According to PBEsol, a neutral native Sc interstitial (Sc_i) in tetragonal ScHfSb (P4/nmm, No. 129) (24 atoms/cell) has a density of states within about 0.4 eV of the Fermi energy of 0.829 states/eV per atom.
At the HISS+SOC level, a (010)-oriented orthorhombic Cs2AgNbS4 surface (Fddd, No. 70) (14.1-Å-thick slab) shows a computed energy band gap of 3.11 eV.
According to AM05, Sn at the Al position (SnAl) in hexagonal Sc3RhAl3Si2 (P-62m, No. 189) (1 of 9 replaced) (remark: doubtful: it includes the strain energy of another functional's geometry) has an energy of substitution of 0.84 eV.
At the PBEsol level, Sb at the Si position (SbSi) (site 4 of 5) in trigonal MoSi5C6 (P3m1, No. 156) (1 of 20 replaced) shows an energy of substitution of 3.76 eV.
At the r2SCAN+rVV10 level, Ni substituting for Zn in ilmenite-type ZnGeO3 (R-3) (1 in 8) shows a cell spin magnetic moment of 2 Bohr magnetons and a highest spin magnetic moment among all atomic sites of 1.690 Bohr magnetons.
At the SevenNet-0+D3(BJ) (machine-learned potential) level, neutral In on the Se site (InSe) (next to 3 Bi and 3 In) in trigonal In2Bi2Se5 (P-3m1, No. 164) (36-atom simulation cell, with respect to the elemental phases) shows a formation energy of 1.53 eV.
According to vdW-DF, a (110)-oriented cubic BaSrMgIn surface (F-43m, No. 216) (8.8-Å-thick slab) has a workfunction of 1.85 eV.
At the r²SCAN level, trigonal SnPt3SSe7 (P3m1, No. 156) shows a density of states within about 0.4 eV of the Fermi energy of 0.124 states/eV per atom.